Calculated properties

crystal; case; theory; remark; net growth per cycle (GPC) of N at 200 °C [atoms/nm²]; net growth per cycle (GPC) of Ti at 200 °C [atoms/nm²]; net growth per cycle (GPC) of N at 300 °C [atoms/nm²]; net growth per cycle (GPC) of Ti at 300 °C [atoms/nm²]
TiN film grown by thermal ALD from successive Ti(CH3)Cl3, NH3 and H2 exposures, in that order, on N/Ti-terminated TiN(100); doses: 10 Pa for 2 s then 100 Pa for 10 s then 100 Pa for 10 s, with 5 s purges; a mean-field microkinetic model on RPBE//rev-vdW-DF2 (worse than guessing on published processes); "this model missed its lab check; the model lacks some of a nitride's states, so a lack of growth may be false; growth from the precursor alone may be false; the model has no sink for the precursor's carbon, so any that stays limits growth; no growth of TiN, with solid C favoured; that may be false, as this functional puts deposition too far uphill"; 0.00; 0.00; 0.015; 0.015